PBEsol+DMFT predicts that Y2IrNiB2N2 (P-4m2) has a largest long-lived d-shell local moment in the paramagnetic state of 0.031 μ_B and a largest instantaneous d-electron local moment of 1.044 μ_B.

PBEsol+D3 gives SiBiTe3 (P-31m) (remark: doubtful: the gap is so narrow that the bands may be inverted) an electron effective mass m* of 0.16 m_e.